## amorphous oxide with a metal composition of In:Ga:Zn = 10:1:1, O atom (neighbours In at 2.15 Å (which has 5 O), In at 2.17 Å (6 O), In at 2.20 Å (6 O), In at 2.24 Å (6 O)), defect-free, quenched sample 7, 1 eV broadening, energy scale calibrated to ZnO's measured peak
r2SCAN with a full core hole results
remark: not checked against measurements; a learned potential made the glass
peak cross-section of the O K-edge absorption (1st of 3 peaks): 1.11 Mb
peak cross-section of the O K-edge absorption (2nd of 3 peaks): 0.55 Mb
peak cross-section of the O K-edge absorption (3rd of 3 peaks): 0.80 Mb